Calculated properties

monoclinic (P21/c) ZrO2 with La on 12.5% and Si on 6.25% of cation sites and compensating vacancies on 3.12% of O sites, zero pressure, one Zr26La4Si2O62 SQS | HSE06 (remark: not checked against measurements) | mean electronic dielectric constant: 4.29
polar o-Hf0.5Zr0.5O2 with 12.5% of the cations replaced by Yb and 3.12% of the O sites left vacant as compensation, zero pressure, one Hf14Zr14Yb4O62 SQS | r²SCAN (remark: not checked against measurements) | mean electronic dielectric constant: 4.71
La-doped monoclinic ZrO2 (P21/c) with La on 18.8% of cation sites and charge-compensating vacancies on 4.69% of O sites, zero pressure, one Zr26La6O61 SQS | PBEsol (remark: not checked against measurements) | mean electronic dielectric constant: 5.11
t-phase Hf0.5Zr0.5O2 (P42/nmc) with 3.12% Be (cation-site basis) and 1.56% compensating O vacancies (O-site basis), in-plane lattice fixed to the polar phase's (001) plane at +2% biaxial strain, most stable orientation of this phase, one Zr16Hf15BeO63 special quasirandom structure | LDA (remark: not checked against measurements; the tetragonal cell is distorted, and is tetragonal only on average) | mean electronic dielectric constant: 5.19
polar o-ZrO2 with 18.8% of the cations replaced by Al and 4.69% of the O sites left vacant as compensation, zero pressure, one Zr26Al6O61 SQS | PBEsol (remark: not checked against measurements; the polar phase is strongly distorted) | mean electronic dielectric constant: 5.10
monoclinic (P21/c) ZrO2 with Cd on 9.38% of the cation sites and compensating vacancies on 4.69% of the O sites, stress-free, one quasi-random Zr29Cd3O61 cell | r²SCAN (remark: not checked against measurements) | mean electronic dielectric constant: 4.75
tetragonal P42/nmc Hf0.5Zr0.5O2 with Ge substituting 6.25% of the cations, in-plane lattice fixed to the polar phase's (001) plane at -2% biaxial strain, most stable orientation of this phase, one Hf15Zr15Ge2O64 special quasirandom structure | LDA (remark: not checked against measurements) | mean electronic dielectric constant: 5.35
germanium-doped Hf0.5Zr0.5O2 in the polar Pca2_1 phase, Ge on 6.25% of cation sites, zero pressure, one Hf15Zr15Ge2O64 SQS | LDA (remark: not checked against measurements) | mean electronic dielectric constant: 5.29
ZrO2:Ce (9.38 cat%) in the monoclinic P21/c phase, zero pressure, one Zr29Ce3O64 SQS | r²SCAN (remark: not checked against measurements) | mean electronic dielectric constant: 5.01
Hf0.5Zr0.5O2 (polar orthorhombic, No. 29) doped with Al and W on 6.25% and 3.12% of the cation sites respectively, zero pressure, one Zr15Hf14Al2WO64 SQS | LDA (remark: not checked against measurements) | mean electronic dielectric constant: 5.34
Si-doped t-ZrO2 (P42/nmc) with 6.25% cation substitution and 3.12% of O sites vacant, the vacancies left uncompensated, zero pressure, one Zr30Si2O62 SQS | PBEsol (remark: not checked against measurements) | mean electronic dielectric constant: 5.96
Sr-doped monoclinic HfO2 (P21/c) with Sr on 3.12% of cation sites and charge-compensating vacancies on 1.56% of O sites, zero pressure, one Hf31SrO63 SQS | r2SCAN+rVV10 (remark: not checked against measurements) | mean electronic dielectric constant: 4.53
tetragonal (P42/nmc) Hf0.5Zr0.5O2 with Gd on 6.25% of the cation sites and compensating vacancies on 1.56% of the O sites, clamped to the polar phase's (111) plane at -2% biaxial strain, in its own lowest orientation, one quasi-random Hf15Zr15Gd2O63 cell | PBEsol (remark: not checked against measurements; the tetragonal cell is distorted, and is tetragonal only on average) | mean electronic dielectric constant: 5.23
monoclinic (P21/c) HfO2 with Zr on 75% of the cation sites, with the dopants filling adjacent cation planes in turn, normal to the polar phase's a axis, stress-free, Zr24Hf8O64 cell | LDA (remark: not checked against measurements) | mean electronic dielectric constant: 5.22
polar orthorhombic (space group No. 29) HfO2 co-substituted with Y (3.12% of cation sites) and Sc (3.12% of cation sites) plus compensating O-site vacancies (1.56% of O sites), zero pressure, one Hf30YScO63 SQS | PBEsol (remark: not checked against measurements) | mean electronic dielectric constant: 5.07
t-phase ZrO2 (P42/nmc) with 6.25% Gd (cation-site basis) and 1.56% compensating O vacancies (O-site basis), in-plane lattice fixed to the polar phase's (001) plane at -3% biaxial strain, most stable orientation of this phase, one Zr30Gd2O63 special quasirandom structure | r2SCAN+rVV10 (remark: not checked against measurements) | mean electronic dielectric constant: 5.05
Nd-doped monoclinic ZrO2 (P21/c) with Nd on 6.25% of cation sites and charge-compensating vacancies on 1.56% of O sites, zero pressure, one Zr30Nd2O63 SQS | r²SCAN (remark: not checked against measurements) | mean electronic dielectric constant: 4.81
monoclinic (P21/c) ZrO2 with Nd on 18.8% of the cation sites and compensating vacancies on 4.69% of the O sites, stress-free, one quasi-random Zr26Nd6O61 cell | LDA (remark: not checked against measurements) | mean electronic dielectric constant: 5.09
polar o-Hf0.5Zr0.5O2 with 12.5% of the cations replaced by Gd and 3.12% of the O sites left vacant as compensation, (111)-oriented film at +2% biaxial strain, single Hf14Zr14Gd4O62 special quasirandom structure | r2SCAN+rVV10 (remark: not checked against measurements; the polar phase is strongly distorted) | mean electronic dielectric constant: 4.75
cerium-doped HfO2 in the polar Pca2_1 phase, Ce on 12.5% of cation sites, zero pressure, one Hf28Ce4O64 SQS | r2SCAN+rVV10 (remark: not checked against measurements) | mean electronic dielectric constant: 5.03
t-phase Hf0.75Zr0.25O2 (P42/nmc) with 12.5% La (cation-site basis) and 3.12% compensating O vacancies (O-site basis), zero pressure, one Hf21Zr7La4O62 SQS | r2SCAN+rVV10 (remark: not checked against measurements; the tetragonal cell is distorted, and is tetragonal only on average; nearer to cubic than to tetragonal) | mean electronic dielectric constant: 4.78
HfO2 in the tetragonal P42/nmc phase with 6.25% aluminum and 6.25% niobium substitution on the cation sublattice, in-plane lattice fixed to the polar phase's (001) plane at -2% biaxial strain, most stable orientation of this phase, one Hf28Al2Nb2O64 special quasirandom structure | LDA (remark: not checked against measurements; the tetragonal cell is distorted, and is tetragonal only on average) | mean electronic dielectric constant: 5.14
polar orthorhombic (space group No. 29) ZrO2 co-substituted with Y (3.12% of cation sites) and Sc (3.12% of cation sites) plus compensating O-site vacancies (1.56% of O sites), zero pressure, one Zr30YScO63 SQS | r²SCAN (remark: not checked against measurements) | mean electronic dielectric constant: 4.96
oxygen-deficient tetragonal Hf0.25Zr0.75O2 (P42/nmc), 6.25% of O sites vacant with no charge compensation, zero pressure, one Zr24Hf8O60 SQS | PBEsol (remark: not checked against measurements) | mean electronic dielectric constant: 6.69
monoclinic (P21/c) ZrO2 with Ca on 6.25% of the cation sites and W on 6.25% of the cation sites, stress-free, one quasi-random Zr28Ca2W2O64 cell | LDA (remark: not checked against measurements) | mean electronic dielectric constant: 5.39
monoclinic (P21/c) Hf0.5Zr0.5O2 with V on 12.5% of the cation sites and compensating vacancies on 3.12% of the cation sites, stress-free, one quasi-random Zr14Hf13V4O64 cell | LDA (remark: not checked against measurements) | mean electronic dielectric constant: 5.48
HfO2 in the tetragonal P42/nmc phase with 3.12% barium and 6.25% niobium substitution on the cation sublattice, zero pressure, one Hf29Nb2BaO64 SQS | r2SCAN+rVV10 (remark: not checked against measurements; the tetragonal cell is distorted, and is tetragonal only on average) | mean electronic dielectric constant: 4.86
polar orthorhombic (Pca21) HfO2 with Al on 6.25% of the cation sites, Si on 3.12% of the cation sites and compensating vacancies on 1.56% of the O sites, stress-free, one quasi-random Hf29Al2SiO63 cell | LDA (remark: not checked against measurements) | mean electronic dielectric constant: 5.01
polar orthorhombic (Pca21) HfO2 with Yb on 12.5% of the cation sites and compensating vacancies on 3.12% of the O sites, stress-free, one quasi-random Hf28Yb4O62 cell | r2SCAN+rVV10 (remark: not checked against measurements) | mean electronic dielectric constant: 4.59
t-phase HfO2 (P42/nmc) with 3.12% Mg (cation-site basis) and 1.56% compensating O vacancies (O-site basis), in-plane lattice fixed to the polar phase's (001) plane at -1% biaxial strain, most stable orientation of this phase, one Hf31MgO63 special quasirandom structure | r²SCAN (remark: not checked against measurements; the tetragonal cell is distorted, and is tetragonal only on average) | mean electronic dielectric constant: 4.64
Al-doped t-ZrO2 (P42/nmc) with 6.25% cation substitution, 1.56% charge-compensating and 1.56% uncompensated O vacancies per O site, zero pressure, one Zr30Al2O62 SQS | PBEsol (remark: not checked against measurements) | mean electronic dielectric constant: 5.73
Si-doped t-ZrO2 (P42/nmc) at 12.5% of cation sites, with dopants filling successive neighbouring cation planes perpendicular to the polar-phase c axis, supercell of Zr28Si4O64, σij = 0 for all components | r²SCAN (remark: not checked against measurements; the tetragonal cell is distorted, and is tetragonal only on average) | mean electronic dielectric constant: 4.84